With r2SCAN+rVV10, we obtain for Ba2CaLa5Ga12 (R-3m) a magnetization M of 0.00 μ_B/atom.
With HSE, we obtain for MgCd5Sn6As12 (C2) a magnetization M of 0.00 μ_B/atom.